With transition-state theory on r2SCAN+rVV10, we obtain for the reaction MoO2Cl2 → MoO2Cl2* (between the inhibitors) at a full inhibitor layer of 3-hexyne (bound by hexyne + H* → C6H11*; 2.8 per nm²), less one molecule per cell, on native cobalt oxide, modelled as wurtzite CoO(0001) with 5.7 bridging OH/nm² (cell footprint 1.40 nm², gas pressure set to 10 Pa) (remark: not checked against measurements; a lower path may exist; a surface atom is drawn up, over an unknown barrier; from a constrained structure, not a true saddle; the reference layer relaxed to a lower form; the top may be a constrained point on the way into the layer; with estimated vibrations) a log10 of the net rate per site in s⁻¹, ignoring competing reactions (250 °C) of -7.1, a log10 of the net rate per site in s⁻¹, ignoring competing reactions (400 °C) of -2.5 and a log10 of the net rate per site in s⁻¹, ignoring competing reactions (550 °C) of -0.5. Calculations on the reaction C9H22NO3Si* → C9H21NO3Si + H* at a full inhibitor layer of (3-aminopropyl)triethoxysilane (bound by APTES → SiC9H22NO3* + ½ H2; 1.3 per nm²) on clean Ru(0001) (cell footprint 1.57 nm²) with transition-state theory on r2SCAN+rVV10 (remark: this method missed its lab check on layers' densities and losses) yield a Arrhenius activation energy of the forward reaction (250 °C) of 0.40 eV, a log10 of the prefactor of the forward reaction in s⁻¹ (250 °C) of 13.4, a log10 of the rate constant of the forward reaction in s⁻¹ (250 °C) of 9.6, a log10 of the reverse rate constant in s⁻¹ (250 °C) of 5.4, a Arrhenius activation energy of desorption of the gaseous product (250 °C) of 3.60 eV and a log10 of the prefactor of desorption of the gaseous product in s⁻¹ (250 °C) of 22.7. Calculations on the reaction [C4H9S]* + Ru(EtCp)2 → EtCp* + [C4H9S]Ru(EtCp) (Ru(EtCp)2 = bis(ethylcyclopentadienyl)ruthenium) at a full inhibitor layer of butanethiol (bound by BuSH → C4H9S* + ½ H2; 5.9 per nm²) on clean Cu(100) (cell footprint 1.01 nm², gas pressure set to 10 Pa) with transition-state theory on r2SCAN+rVV10 (remark: not checked against measurements; a surface atom is drawn up, over an unknown barrier; an inhibitor lifts off the surface, over an unknown barrier; crowded by its periodic images; from a constrained structure, not a true saddle; with estimated vibrations) yield a log10 of the prefactor of the reaction from the adsorbed state in s⁻¹ (250 °C) of 13.7 and a log10 of the rate constant of the reaction from the adsorbed state in s⁻¹ (250 °C) of -37.1. Calculations on the reaction Ge-H* + Ru(EtCp)2 → Ge-Ru(EtCp)* + EtCpH (Ru(EtCp)2 = bis(ethylcyclopentadienyl)ruthenium) on Si0.5Ge0.5(100) whose mixed Si-Ge dimers bear OH on Si and H on Ge, on alternating sides of the row (cell footprint 1.22 nm², gas pressure set to 10 Pa) with transition-state theory on HSE06-D3(BJ)//r2SCAN+rVV10 (remark: not checked against measurements; one random arrangement of the alloy) yield a Arrhenius activation energy of desorption of the gaseous product (250 °C) of 1.62 eV and a log10 of the rate constant of desorption of the gaseous product in s⁻¹ (250 °C) of 3.8. Calculations on the reaction [C9H21NO3Si]H* + Ru(EtCp)2 → [C9H21NO3Si]Ru(EtCp)* + EtCpH (Ru(EtCp)2 = bis(ethylcyclopentadienyl)ruthenium) at a full inhibitor layer of (3-aminopropyl)triethoxysilane (bound by APTES → SiC9H22NO3* + H*; 1.7 per nm²) on a-Si3N4 with 4.3 NH2/nm² and 4.3 NH/nm² (cell footprint 1.16 nm²) with rev-vdW-DF2//r2SCAN+rVV10 (remark: not checked against measurements; a spectator ligand has slipped on or left its metal; its edge-sharing tetrahedra may be unusually reactive; one patch of a glass that a learned potential made; the reference layer relaxed to a lower form; the slab has a lower form) yield a reaction energy (from the separated reactants to the adsorbed products) of 2.49 eV. Calculations on the reaction O-H* + WOCl4 → O-WOCl3* + HCl at a full inhibitor layer of (dimethylamino)trimethylsilane (bound by SiMe3(NMe2) + H* → SiC3H9* + C2H7N; 2.7 per nm²), less one molecule per cell, on non-crystalline Al2O3 with 7.2 surface OH groups per square nanometer (cell footprint 1.11 nm², gas pressure set to 10 Pa) with transition-state theory on optB88-vdW//r2SCAN+rVV10 (remark: not checked against measurements; one patch of a glass that a learned potential made; the slab has a lower form; with estimated vibrations) yield a log10 of the net rate per site in s⁻¹, ignoring competing reactions (250 °C) of 4.1, a log10 of the net rate per site in s⁻¹, ignoring competing reactions (400 °C) of 4.0 and a log10 of the net rate per site in s⁻¹, ignoring competing reactions (550 °C) of 4.0. With r2SCAN+rVV10, we obtain for methoxo(methyl)bis(methylcyclopentadienyl)hafnium adsorbed on dehydrated surface of amorphous SiO2 bearing strained, exposed Si centers and 1.4 free OH groups per square nanometer (cell footprint 1.45 nm²) (remark: not checked against measurements; one patch of a glass that a learned potential made; the slab has a lower form) a molecular adsorption energy (negative if bound) of -2.16 eV. Calculations on the reaction TiCl4 → TiCl3* + Cl* at a full inhibitor layer of acetylacetone (enol) (bound by Hacac → C5H7O2* + ½ H2; 3.4 per nm²), less one molecule per cell, on bare TiN(100) (1.78 nm² cell, gas at 10 Pa) with transition-state theory on rev-vdW-DF2//r2SCAN+rVV10 (remark: not checked against measurements; from a constrained structure, not a true saddle; the adsorbed precursor is ionized, so this holds only at about one per cell; the rate leaves out the wait in a deeper state, so may be far too fast; the top may be a constrained point on the way into the layer; with estimated vibrations) yield a Arrhenius activation energy of the reaction from the adsorbed state (250 °C) of 0.27 eV and a log10 of the rate constant of the reaction from the adsorbed state in s⁻¹ (250 °C) of 8.9. Calculations on HfCl4 adsorbed on a full inhibitor layer of butanethiol (bound by BuSH → C4H9S* + ½ H2; 5.3 per nm²) on W(110), with half a layer of O in threefold hollows (2×1) (1.70 nm² cell, gas at 10 Pa) with transition-state theory on rev-vdW-DF2//r2SCAN+rVV10 (remark: not checked against measurements; with estimated vibrations) yield a log10 of the equilibrium fractional coverage by the intact molecule, ignoring reactions (250 °C) of -10.3. With transition-state theory on HSE06-D3(BJ)//r2SCAN+rVV10, we obtain for the reaction [C6H6N]* + MoCl5 → Cl* + [C6H6N]MoCl4 at a full inhibitor layer of aniline (bound by aniline + OH* → C6H6N* + H2O; 4.9 per nm²), less one molecule per cell, on OH-terminated wurtzite ZnO(0001) with a bridging hydroxyl density of 5.6 nm⁻² (cell footprint 1.44 nm², gas pressure set to 10 Pa) (remark: not checked against measurements; from a constrained structure, not a true saddle; in the adsorbed product the ligand only bridges to the surface; its electronic state is in doubt; other bonds change too; the polar slab has an unscreened field; the reference layer relaxed to a lower form; with estimated vibrations) a log10 of the reverse rate constant in s⁻¹ (400 °C) of -3.8. With transition-state theory on ωB97M-V//r2SCAN+rVV10, we obtain for HfCl4 adsorbed on a full inhibitor layer of butyltrihydroxysilane (bound by Si(nBu)(OH)3 + OH* → SiC4H11O3* + H2O; 4.2 per nm²) on non-crystalline HfO2 with 6.7 surface OH groups per square nanometer (cell footprint 1.19 nm²) (remark: not checked against measurements; one patch of a glass that a learned potential made; the reference layer relaxed to a lower form; with estimated vibrations) a Arrhenius activation energy of molecular desorption (250 °C) of 0.55 eV, a log10 of the rate constant of molecular desorption in s⁻¹ (150 °C) of 9.8, a log10 of the rate constant of molecular desorption in s⁻¹ (250 °C) of 11.1 and a log10 of the rate constant of molecular desorption in s⁻¹ (350 °C) of 12.0. Calculations on the reaction MoO2Cl2 → MoO2Cl* + Cl* at a full inhibitor layer of butanethiol (bound by BuSH → C4H9S* + ½ H2; 5.0 per nm²), less one molecule per cell, on O-precovered Mo(110) (θ = 0.5 ML, threefold hollows, 2×1 structure) (cell footprint 1.82 nm², gas pressure set to 10 Pa) with transition-state theory on r2SCAN+rVV10 (remark: not checked against measurements; from a constrained structure, not a true saddle; the reference layer relaxed to a lower form; the top may be a constrained point on the way into the layer; with estimated vibrations) yield a log10 of the prefactor of the reaction from the adsorbed state in s⁻¹ (400 °C) of 12.2 and a log10 of the rate constant of the reaction from the adsorbed state in s⁻¹ (400 °C) of 8.9. With HSE06-D3(BJ)//r2SCAN+rVV10, we obtain for tricarbonyl(2,3-dimethylbutadiene)ruthenium adsorbed on Si(110), with one H on each top Si atom (1.25 nm² cell) (remark: not checked against measurements) a molecular adsorption energy (negative if bound) of -0.54 eV. With transition-state theory on r2SCAN+rVV10, we obtain for the reaction O-H* + MoF6 → O-MoF5* + HF (with that O pulled off the surface in the product's settled form) on non-crystalline InGaZnO4 with 6.9 surface OH groups per square nanometer (cell footprint 1.16 nm², gas pressure set to 10 Pa) (remark: this method missed its lab check on sticking probabilities; a lower, reacted state exists; includes a rearrangement of the surface; one patch of a glass that a learned potential made; other bonds change too; the slab has a lower form; with estimated vibrations) a Arrhenius activation energy of the reaction from the adsorbed state (250 °C) of 1.23 eV, a log10 of the prefactor of the reaction from the adsorbed state in s⁻¹ (250 °C) of 13.4 and a log10 of the rate constant of the reaction from the adsorbed state in s⁻¹ (250 °C) of 1.5. With transition-state theory on optB88-vdW//r2SCAN+rVV10, we obtain for the reaction N-H* + Ru(dmbd)(CO)3 → N-Ru(CO)3(dmbd·H)* (Ru(dmbd)(CO)3 = tricarbonyl(2,3-dimethylbutadiene)ruthenium) on a-Si2N2O with NH2, OH and NH surface densities of 1.7, 3.4 and 3.4 nm⁻² (cell footprint 1.18 nm², gas pressure set to 10 Pa) (remark: r2SCAN+rVV10 missed its lab check on sticking probabilities; a lower path may exist; its edge-sharing tetrahedra may be unusually reactive; one patch of a glass that a learned potential made; the slab has a lower form; with estimated vibrations) a log10 of the rate constant of the reaction from the adsorbed state in s⁻¹ (250 °C) of -5.0. Calculations on the reaction [C4H12NSi]* + Ru(tmm)(CO)3 → [C4H12NSi]Ru(tmm)(CO)2* + CO (Ru(tmm)(CO)3 = tricarbonyl(trimethylenemethane)ruthenium) at a full inhibitor layer of bis(dimethylamino)dimethylsilane (bound by SiMe2(NMe2)2 + H* → SiC4H12N* + C2H7N; 2.0 per nm²) on amorphous MoO3 with 4.1 × 10¹⁴ OH/cm² (model of Mo native oxide) (cell footprint 1.46 nm², gas pressure set to 10 Pa) with transition-state theory on rev-vdW-DF2//r2SCAN+rVV10 (remark: not checked against measurements; an unconfirmed saddle; one patch of a glass that a learned potential made; with estimated vibrations) yield a Arrhenius activation energy of the reaction from the adsorbed state (250 °C) of 1.67 eV, a log10 of the rate constant of the reaction from the adsorbed state in s⁻¹ (250 °C) of -2.9, a log10 of the reverse rate constant in s⁻¹ (250 °C) of 4.0 and a log10 of the reaction probability per collision (250 °C) of -17.3. Calculations on the reaction MoO2(acac)* + H2 → MoHO(OH)(acac)* on Cu2O(100) with 5.6 bridging OH per nm² (a model of copper's native oxide), carrying the product of O-H* + MoO2(acac)2 → O-MoO2(acac)* + Hacac (cell footprint 1.43 nm², gas pressure set to 10 Pa) with transition-state theory on HSE06-D3(BJ)//r2SCAN+rVV10 (remark: not checked against measurements; the precursor's own reaction is doubtful; with estimated vibrations) yield a log10 of the rate constant of the reaction from the adsorbed state in s⁻¹ (250 °C) of -2.7. With optB88-vdW//r2SCAN+rVV10, we obtain for the reaction Ru(EtCp)2 → Ru(EtCp)* + EtCp* (Ru(EtCp)2 = bis(ethylcyclopentadienyl)ruthenium) at a full inhibitor layer of aniline (bound by aniline → aniline*; 1.3 per nm²), less one molecule per cell, on clean Ir(111) (cell footprint 1.59 nm²) (remark: not checked against measurements) a reaction energy (from the separated reactants to the adsorbed products) of -2.65 eV.